Computed values

Formula & Space group & System & Theory & Remark & Result \\
\hline
ordered IrIn0.5Ga0.5 & P4/mmm, No. 123 & (110) surface plane, 6.3 Å thick film & r2SCAN+SOC & - & density of states N(E) averaged over approximately E_F ± 0.2 eV 0.740 states/eV per atom \\
TaNi5 & C2/m, No. 12 & (100) surface plane, 11.4 Å thick film & r2SCAN meta-GGA & - & density of states N(E) averaged over approximately E_F ± 0.2 eV 0.973 states/eV per atom \\
ZrInTe & I4/mmm, No. 139 & (100) surface plane, 4.0 Å thick film & DFT (PBEsol) & - & density of states N(E) averaged over approximately E_F ± 0.2 eV 1.066 states/eV per atom \\
Pt7Ag2 & P-31m, No. 162 & (0001) surface plane, 20.7 Å thick film & HSE06 hybrid DFT & - & density of states N(E) averaged over approximately E_F ± 0.2 eV 0.729 states/eV per atom \\
Ti2NbGe2 & P4/mbm, No. 127 & (100) surface plane, 6.8 Å thick film & HSE06 hybrid DFT & - & density of states N(E) averaged over approximately E_F ± 0.2 eV 0.553 states/eV per atom \\
ordered Ba0.5Sr0.5Au2 & Immm, No. 71 & - & r2SCAN+SOC & - & density of states N(E) averaged over approximately E_F ± 0.2 eV 0.317 states/eV per atom \\
Cr6Rh5Pt & Immm & (001) surface, 11.2 Å film & DFT-LDA & doubtful & density of states N(E) averaged over approximately E_F ± 0.2 eV 1.214 states/eV per atom; spin polarisation near the Fermi level 13.37 % \\
HfRu2Si2 & I4/mmm, No. 139 & (100) surface plane, 4.0 Å thick film & r2SCAN meta-GGA & - & density of states N(E) averaged over approximately E_F ± 0.2 eV 0.898 states/eV per atom \\
NiAg2Al5 & R3m & (11-20) surface, 5.7 Å film & DFT-LDA & doubtful: the cells may differ in a second way, such as a distortion that only some of them made, so their differences needn't come from the stated change & density of states N(E) averaged over approximately E_F ± 0.2 eV 0.523 states/eV per atom \\
Au6CuIn2 & P42/mnm, No. 136 & (001) surface plane, 4.0 Å thick film & DFT (PBEsol) & doubtful & density of states N(E) averaged over approximately E_F ± 0.2 eV 0.528 states/eV per atom \\
Ti5WRu6 & Immm, No. 71 & (001) surface plane, 19.4 Å thick film & DFT (PBEsol) & - & density of states N(E) averaged over approximately E_F ± 0.2 eV 0.613 states/eV per atom \\
YRhGa & Pnma & (010) surface, 8.5 Å film & SG4 & - & density of states N(E) averaged over approximately E_F ± 0.2 eV 0.715 states/eV per atom \\